Computed values

Crystal; System; Theory; Result
gaseous TeCl2⁻; doublet, anion of: tellurium dichloride; ωB97X-D3(BJ); "Te-Cl distance (center to ligand) 2.563 Å; Cl-Te-Cl angle 180 degrees"
gaseous TeCl(NHMe); name: chloro(methylamido)tellurium; ωB97X-D3(BJ); "Te-Cl distance 2.355 Å; Te-N distance 1.960 Å; Cl-Te-N angle 101 degrees"